Calculated properties

r2SCAN predicts that Sc₈RhAu₂ (space group C2/m) has a plasma frequency of 1.36 eV, a rms Fermi velocity of 2.00 ×10⁵ m/s, a resistivity times mean free path of 57.2 ×10⁻¹⁶ Ω m², a lowest plasma frequency of 1.29 eV, a highest plasma frequency of 1.47 eV and a resistivity times mean free path along best axis of 52.1 ×10⁻¹⁶ Ω m².

r2SCAN gives Mn₃Ir (space group P4/mmm) a mean Bader charge (Mn) of 0.52 e and a mean Bader charge (Ir) of -1.55 e.

r2SCAN gives VNi₄Pd (space group F4̄3m) a formation energy of -0.09 eV/atom.

HSE06 gives Nb2Ru3Ge2 (space group R3m) a computed band gap of 0.70 eV.

r2SCAN predicts that Rh₂Zn₂Ga (space group P4/mbm) has a mean Bader charge (Rh) of -0.65 e, a mean Bader charge (Zn) of 0.41 e and a mean Bader charge (Ga) of 0.49 e.

r2SCAN gives Mg3Ag6Ga2 (space group C2/m) a mean Bader basin volume (Mg) of 6.6 Å³, a mean Bader basin volume (Ag) of 23.1 Å³ and a mean Bader basin volume (Ga) of 20.2 Å³.

r2SCAN predicts that Sr₃Ir₂Ga₄ (space group C2/m) has a width of hyperbolic range of 0.00 eV and a mean interband ε2 from 800 to 2500 nm of 29.

r²SCAN+rVV10 predicts that NaCdInBr₆ (space group P312) has a formation energy of -1.18 eV/atom.

r2SCAN gives NdP (space group Fm-3m) a shear modulus of 56.4 GPa, a Young's modulus of 138 GPa, a Poisson ratio of 0.22, a density of 5.65 g/cm³, a hydrostatic bulk modulus of 82.4 GPa and a universal anisotropy index of 0.54. As measured, it has a density of 5.847 g/cm³ (X-ray).

r2SCAN gives Cr₄Al₁₁ (space group P1̄) an electrons per atom (filled shells, Cr 3d) of 5.4, a band centre from the Fermi level (filled shells, Cr 3d) of -1.91 eV, an electrons per atom (filled shells, Al 3p) of 2.1 and a band centre from the Fermi level (filled shells, Al 3p) of -3.98 eV.

r2SCAN predicts that NdGa₂ (space group P6/mmm) (remark: metallic, and in good metals electrons carry most of the heat) has a bulk over shear modulus of 1.25, a longitudinal sound speed of 4.80 km/s, a transverse sound speed of 2.98 km/s, a mean sound speed of 3.29 km/s, a Debye temperature of 347 K and a minimum lattice thermal conductivity of 0.75 W/(m K).

r2SCAN predicts that Ti₅Si (space group P6̄2m) has an interband ε2 (3 eV) of 17 and an interband ε2 (5 eV) of 7.7.

r2SCAN gives CsNp(PO4)2 (space group P-3) a site moments (Np) of 1.85 μB.

r2SCAN gives PdPt (space group I41/amd) a reflectance (450 nm) of 67 %, a reflectance (550 nm) of 73 %, a reflectance (633 nm) of 76 % and a reflectance (650 nm) of 76 %.

r²SCAN+rVV10 gives C₁₀H₂₀MgO₁₂ (space group P1̄) an elastic constant (C11) of 41.8 GPa, an elastic constant (C12) of 26.4 GPa, an elastic constant (C13) of 28.4 GPa, an elastic constant (C22) of 37.9 GPa, an elastic constant (C23) of 23.8 GPa and an elastic constant (C33) of 35.3 GPa.

r2SCAN predicts that Ho₃Pd₂Ga₉ (space group Immm) has a resistivity times mean free path along worst axis of 45.5 ×10⁻¹⁶ Ω m².